| Crystal | Space group | Theory | Magnetic moment [μB per atom] |
|---|---|---|---|
| Ni3Li3O3F5 | Cm, monoclinic | r2SCAN+U | 0.00 |
| Hf2FeSrN4 | Cmcm, orthorhombic | r2SCAN meta-GGA | 0.00 |
| Ti3Mn5Ca8O24 | P4/mmm, tetragonal | r2SCAN+U | 0.07 |
| Nb2Co3Ir3 | Pmmm | r2SCAN meta-GGA | 0.00 |
| Ag3RhBr2F6 | C2/m | r2SCAN meta-GGA | 0.14 |
| La6CoNiIn2 | P-1 | r2SCAN meta-GGA | 0.00 |
| ZnY3 | Immm, orthorhombic | r2SCAN meta-GGA | 0.00 |
| ZrYAs | P4/nmm, tetragonal | r2SCAN meta-GGA | 0.19 |
| Cr5NaS8 | Cm, monoclinic | r2SCAN meta-GGA | 0.21 |
| PuMnAg2O6 | P-1, triclinic | r2SCAN+U | 0.50 |
| Ni9Al2Sb | P4/mmm | r2SCAN meta-GGA | 0.00 |
| Nb2Am2O7 | Cmc21, orthorhombic | r2SCAN meta-GGA | 0.00 |